## Mg2GaAsN4 in Pmn21, temperature: 500
Boltzmann equation in the hybrid HSE06 results
average lattice thermal conductivity at 500 K from the Boltzmann transport equation (HSE06): 31.87 W/m·K
lattice contribution to the thermal conductivity at 500 K, minimized over direction (Boltzmann equation, HSE06 hybrid functional): 24.15 W/m·K
HSE06 Boltzmann-transport lattice thermal conductivity anisotropy (highest/lowest direction) at 500 K: 1.50
mean ratio of phonon linewidth to phonon frequency at 500 K from the Boltzmann equation with HSE06 force constants: 0.97 %
wave-like tunneling fraction of κL at 500 K from the Boltzmann transport equation with HSE06: 1.13 %